formula; space group; system; theory; remark; result
4H-polytype SiC, (000-1) surface with bilayer steps, remaining dangling bonds terminated by H; -; reaction Br* + H* → HBr(g) (recombinative desorption) at two neighbouring atoms of a step's edge (Si-Br and Si-H), periodic surface cell, 2.62 nm²; r2SCAN+rVV10; "this method missed its lab check on barriers; a spin crossing wasn't calculated; a structure isn't fully relaxed; its electronic state is in doubt; the saddle may be that of another motion"; overall barrier height, largest energy difference between any state and a later, higher one, counting desorption 4.11 eV
reaction Ru(Me-amd)2(CO)2* → Ru(Me-amd)2(CO)* + CO* on Ru(0001); -; Me-amd: N,N'-dimethylacetamidinate; rev-vdW-DF2; this method puts whole depositions too far uphill; reaction energy for separately adsorbed reactants and products -1.42 eV
BN; F-43m, No. 216; V_{B}, charge q = -1, electron spin 1, symmetry ≈ Cs; r2SCAN on HSE06 geometries; -; "combined contribution of all boron atoms to the net spin magnetisation -0.05 electrons; combined contribution of all nitrogen atoms to the net spin magnetisation 2.05 electrons"
CH3C(CH2)OH adsorbed on the Al-terminated RuAl(100) surface; -; -; r2SCAN+rVV10//rev-vdW-DF2; the same calculation in rev-vdW-DF2 missed its lab check on binding energies; "harmonic-oscillator adsorption free energy at 10 Pa, 200 °C 0.06 eV; harmonic-oscillator adsorption free energy at 10 Pa, 300 °C 0.34 eV; harmonic-oscillator adsorption free energy at 10 Pa, 400 °C 0.61 eV"